{"compound": "zinc-blende GaAs", "space_group": "F-43m", "system": "vacancy of As next to interstitial H, charge +1, spin 1/2, about Cs symmetry, nucleus: Ga with 4 As at 2.45 to 2.46 Å, 4.08 Å from the atom with the most spin", "method": "DD-PBE0 on HSE06 geometries", "remark": "this charge is never the stable one; the isotropic part lacks core polarization", "Fermi contact term for ⁶⁹Ga [MHz]": 99.0, "Ga-69 dipolar hyperfine constant A_dip (A∥ = A_iso + 2A_dip) [MHz]": 6.16}
{"compound": "surface reaction TiH(NH2)Cl_ads → Ti(NH2)Cl_ads + H_ads on TiN(100), N/Ti termination", "method": "optB88-vdW//rev-vdW-DF2", "remark": "this method puts whole depositions too far uphill", "energy change of the surface reaction, each species adsorbed on its own [eV]": 0.82}
{"compound": "amorphous In-Ga-Zn oxide (In:Ga:Zn = 10:1:1)", "system": "In atom (neighbours O at 2.04, 2.06, 2.07, 2.21 and 2.23 Å; nearest metal In at 3.08 Å; 4.57 Å from the defect) at an O vacancy (charge +1; the missing O was bonded to 3 In; nearest metals In at 1.7 Å, In at 2.2 Å, In at 2.3 Å, In at 3.2 Å and In at 3.6 Å)", "method": "r²SCAN", "remark": "not checked against measurements; a learned potential made the glass; this method's Ga and In couplings were 30 to 70% too small in two measured radicals; the isotropic part lacks core polarization; this form is never the stable one in HSE06", "¹¹⁵In Fermi contact hyperfine coupling [MHz]": 49.4, "¹¹⁵In hyperfine coupling tensor principal component (smallest in magnitude) [MHz]": 45.7, "principal hyperfine parameter A_ii of ¹¹⁵In (second largest in magnitude) [MHz]": 46.4, "strongest principal hyperfine coupling to the indium-115 nucleus [MHz]": 56.3}
{"compound": "amorphous ternary oxide containing indium and gallium in a mole ratio of 3 to 1", "system": "O vacancy (charge +1; the missing O was bonded to 3 In and 1 Ga; nearest metals Ga at 1.7 Å, In at 1.9 Å, In at 2.4 Å, In at 3.2 Å and Ga at 3.4 Å)", "method": "HSE", "remark": "not checked against measurements; a learned potential made the glass; it may ionize in a larger cell", "energy relative to the average of the states with one more and one fewer electron (positive means this form is never stable) [eV]": 1.51}
{"compound": "gaseous SiCl3(OMe)⁺", "system": "doublet, cation of: trichloro(methoxy)silane", "method": "ωB97X-D3(BJ)", "Hirshfeld charge q(Si) [e]": 0.46, "lowest net atomic charge on Cl from Hirshfeld population analysis [e]": 0.02, "most positive Hirshfeld charge on a single Cl atom [e]": 0.04, "Hirshfeld charge of the OMe group [e]": 0.45, "unpaired spin population on silicon from Hirshfeld analysis": 0.01, "minimum Hirshfeld atomic spin population ρ_s(Cl)": 0.00}
{"compound": "iPrCpH adsorbed on bare Cu(111)", "system": "non-dissociative adsorption, θ = 1.14 nm⁻²", "method": "r2SCAN+rVV10", "E_def,surf [eV]": 0.10, "E(adsorbate in adsorbed geometry) − E(relaxed free adsorbate) [eV]": 0.22, "interaction energy between the distorted adsorbate and distorted surface [eV]": -1.45, "adsorption energy contribution from nonlocal vdW correlation [eV]": -0.67}
{"compound": "bare Mo(110)", "system": "C atom (in C2H5N; bonded to 3 H and N) of the adsorbed product of the step NMe2* → MeN=CH2* + H* (earlier: NMe2 is adsorbed alone), coverage 0.89 per nm²", "method": "PBEsol ΔSCF on r2SCAN+rVV10 geometries", "remark": "its lab check passed, but had no case like this; the product may have lower forms", "Fermi-referenced C 1s XPS binding energy calibrated to a single measured peak [eV]": 285.37}
{"compound": "Si32P4O74 supercell representing PSG with Si/P = 8", "system": "reaction P-O + H2 → P-H + H-O of one molecule with one P-O bond, initial state with the molecule next to a single representative bond, d(P–O) = 1.57 Å, ∠P–O–Si = 153°, attacked P bonded to 4 O, leaving O to 1 P + 1 Si", "method": "r2SCAN+rVV10", "remark": "the glass is a bond-switching model", "distance between the attacked P and the leaving O [Å]": 1.57, "distance between the attacked P and the attacking H of the molecule [Å]": 3.73, "attacking hydrogen–transferred hydrogen separation [Å]": 0.75, "distance between the leaving O and the transferred H [Å]": 4.82}
{"compound": "gas-phase reaction AlH3(OH2) → AlH3 + H2O", "method": "ωB97M(2)//PBE0-D3(BJ)", "remark": "this method missed its lab check", "bond dissociation enthalpy at 298 K [kJ/mol]": 75.4}
{"compound": "amorphous HfO2 surface with an OH density of 6.7 nm⁻²", "system": "reaction O-H* + Hf(MeCp)2Me(OMe) → O-Hf(MeCp)2(OMe)* + CH4 (Hf(MeCp)2Me(OMe) = methoxo(methyl)bis(methylcyclopentadienyl)hafnium) at a full inhibitor layer of bis(dimethylamino)dimethylsilane (bound by SiMe2(NMe2)2 + H* → SiC4H12N* + C2H7N; 1.7 per nm²), 1.19 nm² slab cell, gas phase at 10 Pa", "method": "transition-state theory on r2SCAN+rVV10", "remark": "not checked against measurements; a surface atom is drawn up, over an unknown barrier; an unconfirmed saddle; one patch of a glass that a learned potential made; with estimated vibrations", "log10 A (s⁻¹), reaction from the adsorbed state, 250 °C": 10.1, "common logarithm of the forward reaction rate coefficient (per second, from the adsorbed state) at 250 °C": -9.8}
{"compound": "an isolated pair of neutral He and Zr atoms", "system": "lowest electronic state found, relative to the separate atoms", "method": "scalar-relativistic PBE0", "remark": "not checked against measurements", "pair potential V(r) at r = 0.3 Å [eV]": 725.4, "pair potential V(r) at r = 0.35 Å [eV]": 523.1, "pair potential V(r) at r = 0.4 Å [eV]": 383.6, "pair potential V(r) at r = 0.45 Å [eV]": 284.0, "pair potential V(r) at r = 0.5 Å [eV]": 212.5, "pair potential V(r) at r = 0.6 Å [eV]": 123.3}
{"compound": "native copper oxide, modeled as Cu2O(100) with 5.6 bridging OH groups per nm², versus amorphous SiO2 with 4.1 OH groups per nm²", "system": "initial uptake of MoCl5 after the inhibitor butanethiol (100 Pa; a layer with a one-molecule gap in each cell wherever it stays), precursor supplied at 10 Pa", "method": "transition-state theory on optB88-vdW//r2SCAN+rVV10 (no better than guessing on published processes)", "remark": "r2SCAN+rVV10 missed its lab check on sticking probabilities; first steps on ideal surfaces, not a film's selectivity; one patch of a glass that a learned potential made; the slab has a lower form; this approach missed its lab check on selectivity; uptake on SiO2 may be too low; uptake on oxidised Cu may be too low", "log₁₀ of the uptake-rate ratio of oxidized Cu to SiO2 at 250 °C": -3.9, "log₁₀ of the uptake-rate ratio of oxidized Cu to SiO2 at 400 °C": -3.8, "log₁₀ of the uptake-rate ratio of oxidized Cu to SiO2 at 550 °C": -3.3}
{"compound": "amorphous InGaZnO4 of low density (5.53 g/cm³)", "system": "In atom (bonded to 5 O; to 6 O without the defect; 2.74 Å from the defect) at interstitial H (charge -1; as H on metal; nearest metals In at 1.7 Å, Zn at 2.7 Å, In at 2.7 Å, Zn at 3.9 Å and Ga at 3.9 Å)", "method": "LAK on r2SCAN geometries", "remark": "such values missed their lab check, which had only other elements; a learned potential made the glass; usually not the lowest form at this charge; includes a lasting rearrangement of the glass; the sign means little, as η is near 1", "quadrupole coupling constant C_Q of ¹¹⁵In [MHz]": -196}
{"compound": "free-standing 2H-WS2 monolayer with Sc at the W site", "method": "rev-vdW-DF2", "remark": "a further charge may be stable", "most stable charge state for E_F at midgap [e]": -1}
{"compound": "gas-phase reaction SeEtCl → SeCl + Et", "method": "CCSD(T)//PBE0-D3(BJ)", "bond dissociation enthalpy at 298 K [kJ/mol]": 259.3}
{"compound": "reactant complex of the gas-phase reaction MoH2Cp2 + Si(OH)2(OSiH3)2 → MoH(OSi(OH)(OSiH3)2)Cp2 + H2", "system": "singlet; second reactant: a molecular model of a geminal silanol; surface modeled: silica", "method": "ωB97X-D3(BJ)", "molybdenum–hydrogen distance for the bond that the reaction cleaves [Å]": 1.67, "Mo-H Mayer bond order (bond broken by the reaction)": 0.80, "hydrogen–oxygen distance for the bond that the reaction cleaves [Å]": 0.98, "H-O Mayer bond order (bond broken by the reaction)": 0.87, "r_Mo–O (bond formed during the reaction) [Å]": 3.61, "MBO of the Mo–O bond that forms in the reaction": 0.00}